When triclinic Ni4Br5Cl3 in P1, triclinic is calculated with HSE06 (remark: doubtful: it includes the strain energy of another functional's geometry), the ΔH_mix relative to NiCl2 (P21/c) and NiBr2 (P21/c) is 1.435 meV atom⁻¹.